* Be3HgS4 (P-43m): PET-OMat-S (machine-learned potential) bulk modulus 80 GPa
* B2Al3AsSb4 (Cm): PET-OMat-S+D3(BJ) (machine-learned potential) bulk modulus 70 GPa
* CuBa₂O₂F (R3̄m, No. 166): GGA-PBEsol bulk modulus 50 GPa
* Cu₄IrTa (F4̄3m, No. 216): HSE06 bulk modulus 220 GPa
* Ag₃Cu₂Sc₃ (P6̄2m, No. 189): r²SCAN bulk modulus 92 GPa
* Ag5Al2 (I4/mmm): HSE06 bulk modulus 98 GPa
* Fe3GaAl2 (P4/mmm): LDA bulk modulus 207 GPa
* IrBO₃ (R3̄c, No. 167): PET-OMat-S (machine-learned potential) bulk modulus 229 GPa
* NpP (Pm3̄m, No. 221): rVV10 bulk modulus 97 GPa
* Ga₇As₆Sb (R3m, No. 160): SevenNet-0 (machine-learned potential) bulk modulus 54 GPa
* TiMnSc₂O₆ (R3, No. 146): rigid-ion Morse (force field) bulk modulus 175 GPa
* Pd₃Ir₄V (I4/mmm, No. 139), on the lattice of VIr4Ni3: GGA-PBEsol bulk modulus 495 GPa
* ZrPt6Al (P4/mmm): r²SCAN bulk modulus 243 GPa
* GaMn₆Ge (P4/mmm, No. 123): GGA-PBEsol (remark: not the ground state) bulk modulus 208 GPa
* WLi₂F₆ (P312, No. 149): MACE-MPA-0 (machine-learned potential) (remark: doubtful: it relaxed to a cell whose proportions differ from the given one's by over 8%) bulk modulus 29 GPa
* Ru₇Ge₃Si (P6̄m2, No. 187): MACE-MPA-0 (machine-learned potential) bulk modulus 232 GPa